formula, space group, system, theory, remark, result
Ba2PSbS6, "Fm-3m, no. 225", -, PET-OMAD-S (machine-learned potential), -, lowest Γ-point phonon frequency excluding acoustic modes (imaginary reported as negative) -119.0 cm^-1
TiSc3N4, "Pm-3m, no. 221", -, DFT (LDA), doubtful, mean density of states in a window of roughly ±0.2 eV centred on EF 0.160 states/eV per atom
InMg5, "P-62m, no. 189", "+2.4% biaxial strain in the (0001) plane, other dimensions held", DFT-PBE, -, mean NN distance 3.199 angstrom; d_min(In–first shell) 3.199 angstrom; distance from In to its farthest first-shell neighbor 3.285 angstrom
GaInSe3, "R3c, no. 161", on the lattice of InGaS3, DFT-PBEsol, doubtful, mean density of states in a window of roughly ±0.2 eV centred on EF 0.011 states/eV per atom
B2 CoFe, -, -, DFT-PBEsol, -, mean density of states in a window of roughly ±0.2 eV centred on EF 0.622 states/eV per atom; average vF 4.324 10⁵ m/s; spin polarization near the Fermi level -52.70 %; Hill shear modulus 107.8 GPa; Young's modulus E in the Hill approximation 278.8 GPa; C11 311.1 GPa
BiSc2InN4, P4/mmm, -, WC, doubtful: it includes the strain energy of another functional's geometry, heat of formation -0.66 eV per atom
RuCo3Ge2Si2, Cm, -1% biaxial strain in the (001) plane, DFT-PBE, -, mean density of states in a window of roughly ±0.2 eV centred on EF 0.606 states/eV per atom; strain energy per atom 2.150 meV/atom; mean in-plane stress (negative in compression) -2.910 GPa
cubic potassium hexabromostannate(IV), "Fm-3m, no. 225", -, DFT-PBEsol, doubtful, hole effective mass mh* harmonically averaged over directions 1.026 mₑ